DFT results

Al2S3 (aluminium sulphide) (No. 167), under biaxial strain of +2% in the (0001) plane
functional: PBE
lowest optical phonon frequency at Γ (imaginary shown as negative): 161.8 1/cm

Sn5C3Ge2 (R3m)
functional: PET-OMat-S (machine-learned potential)
lowest optical phonon frequency at Γ (imaginary shown as negative): 21.00 1/cm

GeSi2 (No. 164), under biaxial strain of +1% in the (0001) plane
functional: PBEsol
lowest optical phonon frequency at Γ (imaginary shown as negative): 68.33 1/cm

PbSi2N4 (No. 9)
functional: GFN1-xTB (tight binding)
lowest optical phonon frequency at Γ (imaginary shown as negative): 79.63 1/cm

SnSeTe, atomically thin sheet, biaxial strain ε∥ = +3.6%
functional: LDA
lowest optical phonon frequency at Γ (imaginary shown as negative): 82.80 1/cm

Mo3Ge2Si4 (No. 42)
functional: MACE-MPA-0 (machine-learned potential)
lowest optical phonon frequency at Γ (imaginary shown as negative): 147.0 1/cm

CoPtCu (No. 156)
functional: EAM (force field)
lowest optical phonon frequency at Γ (imaginary shown as negative): 75.39 1/cm

cuprite (dicopper oxide), under biaxial strain of +2.4% in the (110) plane
functional: PET-MAD-S 1.6 (machine-learned potential)
lowest optical phonon frequency at Γ (imaginary shown as negative): 58.32 1/cm

rutile-type magnesium difluoride
functional: PBE
lowest optical phonon frequency at Γ (imaginary shown as negative): 90.75 1/cm
relative permittivity εr (electronic contribution, averaged over directions): 1.971
observed: electronic permittivity = 1.9 (rutile)

Bi2Te3 (bismuth(III) telluride) (No. 166), under biaxial strain of +1.6% in the (0001) plane
functional: GFN1-xTB (tight binding)
lowest optical phonon frequency at Γ (imaginary shown as negative): 42.73 1/cm

HfZr2Al2N5 (No. 166)
functional: PET-MAD-S 1.6 (machine-learned potential)
lowest optical phonon frequency at Γ (imaginary shown as negative): 78.19 1/cm

cubic cobalt monogermanide, at 2 GPa
functional: r²SCAN
lowest optical phonon frequency at Γ (imaginary shown as negative): 147.0 1/cm

Cu3HgC (Pm-3m), +2.4% biaxial strain in the (001) plane
functional: PBE
lowest optical phonon frequency at Γ (imaginary shown as negative): 70.78 1/cm

anatase (titania)
functional: PBE
lowest optical phonon frequency at Γ (imaginary shown as negative): 106.8 1/cm

TiPtS2Se2 (No. 10), lattice fixed to that of SnPtS2Se2
functional: PBE+D3(BJ)
lowest optical phonon frequency at Γ (imaginary shown as negative): -113.9 1/cm

Li2Mn3TaO8 (C2/m)
functional: PET-OMat-S (machine-learned potential)
lowest optical phonon frequency at Γ (imaginary shown as negative): -182.5 1/cm

Ag3Cu3Sn2 (Pmm2)
functional: LDA
lowest optical phonon frequency at Γ (imaginary shown as negative): 57.57 1/cm

TiSn2PtSe8 (No. 12)
functional: MACE-MPA-0 (machine-learned potential)
lowest optical phonon frequency at Γ (imaginary shown as negative): -60.09 1/cm

C15 Au2Bi, at 1 GPa
functional: PET-OMAD-S (machine-learned potential)
lowest optical phonon frequency at Γ (imaginary shown as negative): 17.81 1/cm

Ta6AlSiC4 (No. 187)
functional: PET-OMat-S (machine-learned potential)
lowest optical phonon frequency at Γ (imaginary shown as negative): 52.83 1/cm

GaBP2 (No. 115)
functional: r²SCAN
lowest optical phonon frequency at Γ (imaginary shown as negative): 92.01 1/cm

Al2PSb (No. 160), at 4 GPa
functional: r²SCAN
lowest optical phonon frequency at Γ (imaginary shown as negative): 73.24 1/cm

Ti2CrPt (No. 225)
functional: PBEsol
lowest optical phonon frequency at Γ (imaginary shown as negative): 207.2 1/cm

NaLaPI (P4/mmm)
functional: PBE
lowest optical phonon frequency at Γ (imaginary shown as negative): -66.60 1/cm